Simulation summary

| Crystal | Symmetry | Case | Method | Average volume per atom [Å3/atom] |
|---|---|---|---|---|
| GaOF | R3m | at 6 GPa | PET-OMAD-S+D3(BJ) (machine-learned potential) | 10 |